Calculated properties

formula & symmetry & method & result \\
\hline
monoclinic Cm2Ta2O7Cl2 & C2/m & r2SCAN meta-GGA & total magnetic moment 0.00 μB per formula unit \\
tetragonal Ba2Cu3CmO6 & P4/mmm & r2SCAN meta-GGA & total magnetic moment 0.00 μB per formula unit \\
triclinic NaCmBr4 & P-1 & r2SCAN+rVV10 & total magnetic moment 0.00 μB per formula unit \\
tetragonal RbCmTe4 & P4/nbm & r2SCAN+rVV10 & total magnetic moment 0.00 μB per formula unit \\
hexagonal AgCm3SnS7 & P63 & r2SCAN meta-GGA & total magnetic moment 7 μB per formula unit; saturation magnetization 0.30 T \\
rhombohedral PuCm6O12 & R-3 & r2SCAN+U & total magnetic moment 44 μB per formula unit; saturation magnetization 1.78 T; spin polarization at the Fermi level 100 % \\
cubic Cs2NaCmBr6 & Fm-3m & r2SCAN+rVV10 & total magnetic moment 7 μB per formula unit; saturation magnetization 0.23 T \\
trigonal Fr3Cm(PO4)2 & P-3m1 & r2SCAN meta-GGA & total magnetic moment 0.00 μB per formula unit \\
tetragonal SrCoCmO4 & I4mm & r2SCAN+U & total magnetic moment 0.00 μB per formula unit \\
rhombohedral Ra4Mn3CmO12 & R-3m & r2SCAN+U & total magnetic moment 9 μB per formula unit; saturation magnetization 0.36 T; spin polarization at the Fermi level 100 % \\
BaCuCm2O5 & P4/mbm & r2SCAN+U & total magnetic moment 0.00 μB per formula unit \\
cubic Fr2NaCmCl6 & Fm-3m & r2SCAN+rVV10 & total magnetic moment 7 μB per formula unit; saturation magnetization 0.26 T \\
Ba2CmF8 & C2/m & r2SCAN meta-GGA & total magnetic moment 6 μB per formula unit; saturation magnetization 0.41 T \\
Rb3CmP2S8 & P21 & r2SCAN+rVV10 & total magnetic moment 7 μB per formula unit; saturation magnetization 0.22 T \\
orthorhombic BaLaCuCmO5 & Cmmm & r2SCAN meta-GGA & total magnetic moment 0.00 μB per formula unit \\
rhombohedral Cm6ReO12 & R-3 & r2SCAN meta-GGA & total magnetic moment 0.00 μB per formula unit \\
SrCmVO4 & Aem2 & r2SCAN+U & total magnetic moment 5 μB per formula unit; saturation magnetization 0.63 T \\
CsAgCmSe3 & Cmcm & r2SCAN+rVV10 & total magnetic moment 6.01 μB per formula unit; saturation magnetization 0.39 T; spin polarization at the Fermi level 92 % \\
tetragonal UCm4O10 & I4/m & r2SCAN meta-GGA & total magnetic moment 26 μB per formula unit; saturation magnetization 1.53 T; spin polarization at the Fermi level 100 % \\
monoclinic BaCoFeCmO6 & Cm & r2SCAN+U & total magnetic moment 1 μB per formula unit; saturation magnetization 0.099 T; spin polarization at the Fermi level -95 % \\
tetragonal RaCuFeCmO5 & P4mm & r2SCAN+U & total magnetic moment 0.00 μB per formula unit \\
tetragonal Ca3Mn2CmO8 & P4mm & r2SCAN+U & total magnetic moment 0.00 μB per formula unit; spin polarization at the Fermi level 100 % \\
orthorhombic LaMn2CmO6 & Pmc21 & r2SCAN+U & total magnetic moment 1 μB per formula unit; saturation magnetization 0.096 T \\
LiCmPo2 & R-3m & r2SCAN+rVV10 & total magnetic moment 0.00 μB per formula unit \\